First-principles data

According to r2SCAN-D4/SMD//B3LYP-D4 with no outer waters, the aqueous equilibrium [V(H2O)6]³⁺ + Cl⁻ ⇌ [VCl(H2O)5]²⁺ + H2O (remark: the same calculation in ωB97M-V/SMD missed its lab check; the method's mean absolute error on like measurements is 8.8 log units) has a binding constant expressed as log10 K at 25 °C of 12.7. According to PBE0-D3(BJ)/SMD//B3LYP-D4 with 12 explicit outer waters, the displacement of 3 H2O from [Sr(H2O)9]²⁺(aq) by H3SiO4⁻(aq) to form [Sr(H3SiO4)(H2O)6]⁺(aq) (ligand, in any protonation state: silicate) (remark: the same calculation in ωB97M-V/SMD missed its lab check; the method's mean absolute error on like measurements is 2.2 log units) has a binding constant expressed as log10 K at 25 °C of -0.3. At the LC-ωPBE-D3(BJ)/SMD//B3LYP-D4 with no outer waters level, the aqueous equilibrium [Al(H2O)6]³⁺ + F⁻ ⇌ [AlF(H2O)5]²⁺ + H2O (remark: the same calculation in ωB97M-V/SMD missed its lab check; the method's mean absolute error on like measurements is 8.8 log units) shows a binding constant expressed as log10 K at 25 °C of 24.6. At the LC-ωPBE-D3(BJ)/SMD//B3LYP-D4 with no outer waters level, the aqueous complexation reaction [Ce(H2O)8]³⁺ + C6H4O2²⁻ = [Ce(C6H4O2)(H2O)7]⁺ + H2O (ligand, in any protonation state: catecholate) (remark: the same calculation in ωB97M-V/SMD missed its lab check; the method's mean absolute error on like measurements is 8.8 log units) shows a binding constant expressed as log10 K at 25 °C of 24.0. According to r2SCAN-D4/SMD//B3LYP-D4 with no outer waters, the aqueous complexation reaction [Fe(H2O)6]³⁺ + S2O3²⁻ = [Fe(S2O3)(H2O)5]⁺ + H2O (ligand, in any protonation state: thiosulfate) (remark: the same calculation in ωB97M-V/SMD missed its lab check; the method's mean absolute error on like measurements is 8.8 log units) has a binding constant expressed as log10 K at 25 °C of 24.6. At the r2SCAN-D4/SMD//B3LYP-D4 with 12 explicit outer waters level, the complexation reaction [Bi(H2O)8]³⁺ + C2O4²⁻ = [Bi(C2O4)(H2O)6]⁺ + 2 H2O in water (ligand, in any protonation state: oxalate) (remark: the same calculation in ωB97M-V/SMD missed its lab check; the method's mean absolute error on like measurements is 1.9 log units) shows a binding constant expressed as log10 K at 25 °C of 13.0. At the LC-ωPBE-D3(BJ)/SMD//B3LYP-D4 with no outer waters level, the aqueous equilibrium [Au(H2O)4]³⁺ + C3H2O4²⁻ ⇌ [Au(C3H3O4)(OH)(H2O)2]⁺ + H2O (ligand, in any protonation state: malonate) (remark: the same calculation in ωB97M-V/SMD missed its lab check; the method's mean absolute error on like measurements is 8.8 log units) shows a binding constant expressed as log10 K at 25 °C of 42.6. According to r2SCAN-D4/SMD//B3LYP-D4 with 12 explicit outer waters, the displacement of 2 H2O from [Zn(H2O)6]²⁺(aq) by C3H6NO2⁻(aq) to form [Zn(C3H6NO2)(H2O)4]⁺(aq) (ligand, in any protonation state: L-alaninate) (remark: the same calculation in ωB97M-V/SMD missed its lab check; the method's mean absolute error on like measurements is 1.9 log units) has a binding constant expressed as log10 K at 25 °C of 7.1.